First-principles data

* BaY2TiO6 in P2_1: HSE06 hybrid DFT computed Eg (direct) 5.26 eV
* Mg2V2O5(OH)3 in P1: r2SCAN+D3 volume per atom 8.6 Å3/atom
* DyPdHg in P-62m: GGA-PBE volume per atom 21.8 Å3/atom
* K2Be5H12 in Cm: HSE06 hybrid DFT computed VBM–CBM gap 3.84 eV